Calculated properties

Calculations on AlCl3/a-SiO2 with 4.1 surface OH groups per nm² (molecular adsorbate, areal density 0.69 nm⁻²) with RPA+rSE@PBEsol//r²SCAN+rVV10 (remark: not checked against measurements; one small patch, and a learned potential made the glass; counts from the monomer, though the vapour can be largely dimers; the surface is metastable, as it has a lower form) yield an adsorption energy (negative if bound) of -1.71 eV. With LAK on r²SCAN geometries, we obtain for Sn-substituted GaAs (F-43m, 3.7% Sn occupancy on the Ga site, 8.1×10²⁰ cm⁻³) (periodic charge-neutral doping, pristine r2SCAN lattice constants, SOC not included) (remark: not checked against measurements; the sampled k-points may miss some valleys) a Fermi level above the conduction band edge of 0.627 eV.